Q: What does vdW-DF-cx give for VMoI6 (P-31m)?
A: The formation enthalpy is -0.74 eV atom⁻¹.

Task: estimate the LDA result for ordered Sn0.5Ge0.5S0.5Se0.5 (Pmn2_1).
Answer: formation enthalpy -0.36 eV atom⁻¹

Task: estimate the PBE+D3(BJ) result for Sn4CuAg11 (Fmm2) (remark: doubtful: it includes the strain energy of another functional's geometry).
Answer: formation enthalpy -0.03 eV atom⁻¹

Q: What does PBEsol give for Pb2SbF (P4/mmm)?
A: The formation enthalpy is -0.74 eV atom⁻¹.

Task: estimate the r2SCAN+D3(BJ)+SOC result for elpasolite-type InAgCs2F6.
Answer: formation enthalpy -2.66 eV atom⁻¹

Q: What does MACE-MPA-0 (machine-learned potential) give for Bi2ScAlO6 (P4/mmm)?
A: The formation enthalpy is -2.16 eV atom⁻¹.

Q: What does r2SCAN+rVV10 give for Ag6GeCrS8 (Pm) (remark: doubtful: it includes the strain energy of another functional's geometry)?
A: The formation enthalpy is -0.32 eV atom⁻¹.

Task: estimate the SevenNet-l3i5 (machine-learned potential) result for BiPF10 (P-1) (remark: doubtful: it includes the strain energy of another functional's geometry).
Answer: formation enthalpy -2.15 eV atom⁻¹

Q: What does MACE-MPA-0 (machine-learned potential) give for Ag7Zn (Pmm2)?
A: The formation enthalpy is -0.01 eV atom⁻¹.

Task: estimate the PBEsol result for Zr5Al2C3 (R-3m).
Answer: formation enthalpy -0.77 eV atom⁻¹

Task: estimate the PBEsol result for La2Ru3Fe3Si4 (P2/m).
Answer: formation enthalpy -0.58 eV atom⁻¹

Task: estimate the PBE result for Ti2HfN3 (P-3m1).
Answer: formation enthalpy -1.72 eV atom⁻¹

Q: What does r²SCAN give for ordered Hg0.2Zn0.8S0.6Se0.4 (R3m) (remark: doubtful: it includes the strain energy of another functional's geometry)?
A: The formation enthalpy is -0.75 eV atom⁻¹.

Q: What does PET-OMat-S (machine-learned potential) give for IrNi3Si4 (Pm)?
A: The formation enthalpy is -0.53 eV atom⁻¹.

Task: estimate the PBE result for SnNiAg (I4/mmm) (remark: doubtful: it includes the strain energy of another functional's geometry).
Answer: formation enthalpy 0.00 eV atom⁻¹

Q: What does revTPSS give for ZrTi3Si4 (Pm) (remark: doubtful: it includes the strain energy of another functional's geometry)?
A: The formation enthalpy is -0.90 eV atom⁻¹.

Task: estimate the LAK result for K2NiF4-type calcium orthogermanate (I4/mmm) (remark: doubtful: it includes the strain energy of another functional's geometry).
Answer: formation enthalpy -2.72 eV atom⁻¹

Q: What does LAK give for Co4WTi (R-3m) (remark: doubtful: it includes the strain energy of another functional's geometry)?
A: The formation enthalpy is 0.00 eV atom⁻¹.

Q: What does rev-vdW-DF2 give for ScSb3Se3Te3 (R3m) (remark: doubtful: it includes the strain energy of another functional's geometry)?
A: The formation enthalpy is -0.51 eV atom⁻¹.

Task: estimate the PET-OMat-S (machine-learned potential) result for CuAuI2 (P3m1).
Answer: formation enthalpy -0.13 eV atom⁻¹

Q: What does PBE give for Al4Cu3Pt (P4/mmm) (remark: doubtful: it includes the strain energy of another functional's geometry)?
A: The formation enthalpy is -0.37 eV atom⁻¹.

Q: What does r²SCAN give for Mg4As2O9 (P-3) (P-3 order with 67% unlike pairs) (remark: doubtful: it includes the strain energy of another functional's geometry)?
A: The formation enthalpy is -2.20 eV atom⁻¹.

Q: What does PBEsol give for Zr2HfO6 (C2)?
A: The formation enthalpy is -3.22 eV atom⁻¹.

Task: estimate the vdW-DF result for Ag2In (P63/mmc) (remark: doubtful: it includes the strain energy of another functional's geometry).
Answer: formation enthalpy 0.10 eV atom⁻¹

Task: estimate the RPBE result for TaP (P-6m2).
Answer: formation enthalpy -0.91 eV atom⁻¹

Q: What does PBE give for Sn3SrTe4 (Pm-3m)?
A: The formation enthalpy is -0.64 eV atom⁻¹.

Task: estimate the PBE+U result for Ba5V2BiO10 (Cm).
Answer: formation enthalpy -2.78 eV atom⁻¹

Q: What does PBE+D3(BJ) give for VNbS2Se2 (P3m1)?
A: The formation enthalpy is -0.92 eV atom⁻¹.

Q: What does PBEsol give for ordered Na0.5Li0.5BaBi (P-62m) (remark: doubtful: it includes the strain energy of another functional's geometry)?
A: The formation enthalpy is -0.81 eV atom⁻¹.

Q: What does AM05 give for BFN (P4/mmm) (remark: not the ground state)?
A: The formation enthalpy is -2.63 eV atom⁻¹.

Task: estimate the PBE result for WNbSi4 (C2/m).
Answer: formation enthalpy -0.41 eV atom⁻¹

Task: estimate the r2SCAN+rVV10 result for LuYBi2O6 (P3m1) (remark: doubtful: it includes the strain energy of another functional's geometry).
Answer: formation enthalpy -2.63 eV atom⁻¹